rhombohedral potassium bismuth selenide (KBiSe2) in R3m by r²SCAN -> lattice constant a 4.258 Å, lattice constant c 23.53 Å, density 5.474 g/cm³, mean distance to the nearest neighbour 3.054 Å, shortest distance from Se to its first shell of neighbours 2.969 Å, longest distance from Se to its first shell of neighbours 3.365 Å
A15 AuV3 by PET-OMAD-S (machine-learned potential) -> bulk modulus 195 GPa